Computed values

Formula  Space group  System  Functional  Density of states within about 0.2 eV of the Fermi level [states/eV per atom]
MoReSe4  P-6m2  at 6 GPa  DFT-LDA  0.497